DFT results

γ-InSe in R3m, +1.12% shear strain between [1-100] and [11-20]; r2SCAN+D3(BJ); energy relative to the unstrained cell 0.276 meV/atom; shear stress 0.268 GPa
WC-type SeZr; r2SCAN; density of states within about 0.4 eV of the Fermi level 0.156 states/eV per atom